Computed values

Task: estimate the PBEsol+D3(BJ) result for Tl2H2TeSe (No. 2) (remark: doubtful: it includes the strain energy of another functional's geometry).
Answer: energy of mixing from TlHSe and TlHTe in the P-1 structure 4.611 meV/atom

Q: What does r2SCAN+rVV10 give for Tl4H4Te3Se (No. 1) (remark: doubtful: it includes the strain energy of another functional's geometry)?
A: The energy of mixing from TlHSe and TlHTe in the P-1 structure is 3.445 meV/atom.